DFT results

When intermetallic Fe2PtNi9 (P4/mmm) is calculated with GGA-PBEsol, the lattice constant a is 3.531 Å, the lattice constant c is 10.54 Å, the density is 10.55 g/cm³, the mean distance to the nearest neighbour is 2.455 Å, the shortest distance from Ni to its first shell of neighbours is 2.440 Å and the longest distance from Ni to its first shell of neighbours is 2.563 Å.

We ran GGA-PBEsol on L12 Fe3Ga and found that its computed band gap is 0.00 eV.

When KNbSe3 (potassium niobium selenide) (R3m) is calculated with PBE0@PBE, the computed band gap is 1.72 eV.

When IrPdNi2Si4 (iridium palladium nickel silicide) (Pm) (+2% isotropic strain within the (010) plane) is calculated with GGA-PBEsol, the volume is 13.3 Å³ per atom.